DFT results

Crystal  Symmetry  Case  Theory  Surface formation energy [J/m2]
Nb2HfB4  Immm, No. 71  (110) face  DFT-r2SCAN  3.17